At the ωB97M-V/SMD//B3LYP-D4 level, cleavage of the Ti–O bond of Ti(OSiH3)2(OH)–OSiH3, a molecular model of titanium silicate, by HF together with H3O⁺ in water (pathway with the new ligand coordinating to the metal first, 3 additional explicit waters, preformed etchant complex at 1 mol/L) (remark: this method missed its lab check; in ωB97M-V/SMD it lies below a neighboring minimum, so is no barrier from that side; includes the metal's uptake of water; the metal may hold too few waters; forms with a further bridge, which can be much lower, were left out) shows a G(TS2) − G(separated reactants) for H transfer at 25 °C of -31.3 kJ mol⁻¹.
According to B3LYP-D4/C-PCM, the fourth transition state in the aqueous cleavage of the Si-N bond of Si(NH2)2(OH)-NHSiH3 (a cluster model of silicon nitride) by H3PO4 (4 further explicit waters, etchant at 1 mol/L, associative path; at this point: H transfer) has a Si(central)–N(leaving) bond length of 1.805 Å and an imaginary frequency magnitude of 746 cm^-1.